Q: What does DFT-r2SCAN give for Ca2TbMgMn3As3O3 (P4/nmm)?
A: The in-plane strain for the best match to the Fe(001) substrate without symmetry breaking is 1.4 %, the smallest commensurate supercell area on Fe(001) with at most 2% strain is 16 Å², the epitaxial strain on Fe(001) (best simple symmetry-preserving lattice match) is 1.4 % and the epitaxial strain on Fe(001) (best simple match) is 1.4 %.